Compound	Symmetry	Method	m* of holes parallel to the (001) plane [m_e]	c-axis hole effective mass [m_e]
intermetallic NaLi2YBi2	P-3m1	r²SCAN	0.69	0.072